Relaxed structures from a DFT study of cleavage through a sheet of Ir on Ru sites in the (0001) plane of Ru (P63/mmc); 3.95 Ir per nm² or 1 per 4 primitive cells of the plane, neutral cell, cut between atomic planes 2.13 Å apart

They can include metastable forms, forms that only their symmetry keeps from distorting, and reference structures, such as a clean host or a free molecule. Many lattices were held, and may come from another functional. Learned potentials proposed many of the starting structures, and made any amorphous part.

A slab (1 Ir and 31 Ru atoms), relaxed in r2SCAN with the first 8 atoms held:
32
Lattice="5.4084 0 0 2.7042 4.6838 0 0 0 27.4" pbc="T T F"
Ru 1.353 0.78 12.641
Ru 4.058 0.78 12.641
Ru 2.705 3.122 12.641
Ru 5.41 3.122 12.641
Ru 2.705 1.561 14.771
Ru 5.41 1.561 14.771
Ru 4.058 3.903 14.771
Ru 6.762 3.903 14.771
Ru 2.705 1.561 6.338
Ru 5.41 1.561 6.338
Ru 4.058 3.903 6.339
Ru 6.762 3.902 6.338
Ru 1.353 0.78 8.382
Ru 4.058 0.78 8.383
Ru 2.706 3.122 8.382
Ru 5.409 3.122 8.382
Ru 2.706 1.561 10.517
Ru 5.409 1.561 10.517
Ru 4.058 3.903 10.52
Ru 6.762 3.904 10.517
Ru 1.353 0.78 16.895
Ru 4.058 0.78 16.889
Ru 2.706 3.122 16.895
Ru 5.41 3.122 16.895
Ru 2.706 1.561 19.022
Ru 5.409 1.561 19.022
Ru 4.058 3.903 19.035
Ru 6.762 3.904 19.022
Ru 1.353 0.784 21.079
Ir 4.058 0.78 21.102
Ru 2.702 3.12 21.079
Ru 5.413 3.12 21.079

A periodic cell of the crystal with a sheet of the guest (IrRu31), relaxed in r2SCAN:
{"group": "P-6m2", "cell": {"a": 5.408, "c": 16.99}, "sites": [["Ir", "1c", "1/3", "2/3", 0], ["Ru", "1d", "1/3", "2/3", 0.5], ["Ru", "2g", 0, 0, 0.1255], ["Ru", "2g", 0, 0, 0.3751], ["Ru", "2h", "1/3", "2/3", 0.2505], ["Ru", "3j", 0.3335, 0.1668, 0], ["Ru", "3k", 0.3334, 0.1667, 0.5], ["Ru", "6n", 0.3336, 0.1668, 0.2502], ["Ru", "6n", 0.5001, 0.0001, 0.3752], ["Ru", "6n", 0.5004, 0.0008, 0.1257]]}
